Simulation summary

W (Pm3̄n, #223), vanadium at a substitutional site (12-fold site), substitution level 1/32 by r²SCAN → density of states N(E) averaged over approximately EF ± 0.4 eV 0.381 states/eV per atom
BeHgS2 (Pmn21) by PBEsol → lowest q = 0 optical phonon frequency ν_opt (minus sign if imaginary) 27.22 cm^-1
Hg₂Zn₂S₃Se (Cm, #8), neutral interstitial sulfur (Sᵢ), 32-site supercell, all Δμ = 0 relative to the elemental phases by r²SCAN → defect formation energy 1.6 eV
Pb5SSe2Te2 (I4mm) by HSE06 → ΔEf -0.5 eV atom⁻¹
Sc₃Ru₂Ir (P3̄m1, #164), (101̄0) slab, 3.9 Å thin film by PET-OMat-S (machine-learned potential) → E_surf 1.8 J/m²
SrLa₂O₄ (Fd3̄m, #227), barium on the lanthanum site (Ba(La)), substitution level 1/8 by r²SCAN → total magnetic moment per cell 0.999 μB, maximum site-projected spin moment 0.209 μB
Cu₅Sn (Cmmm, #65), (1 0 0) slab, 3.8 Å thin film by HSE06 (remark: doubtful: it includes the strain energy of another functional's geometry) → E_surf 1.1 J/m²
InGa6P2As5 (Cm), neutral As vacancy (site 4 of 5), 42-atom cell, from the pure elements by HSE06 (remark: doubtful: it includes the strain energy of another functional's geometry) → defect formation energy 4.0 eV
Pd₆AgBi (P4/mmm, #123), neutral vacant bismuth site (Va(Bi)), supercell of 32 atoms by MVS → density of states N(E) averaged over approximately EF ± 0.4 eV 0.863 states/eV per atom
YPt₂Cu (I4/mmm, #139), (1 0 0) slab, 4.1 Å thin film by HSE06 → calculated band gap 0.0 eV
Sc₄PtPd₂Zn (R3̄m, #166), lutetium on the scandium site (Lu(Sc)) (14-fold site), substitution level 1/16 by HSE06 → density of states N(E) averaged over approximately EF ± 0.4 eV 0.512 states/eV per atom
LaAu3As2 (P-1), Lu substituting for La, 1 in 4 by PBEsol → ΔE_sub 1.2 eV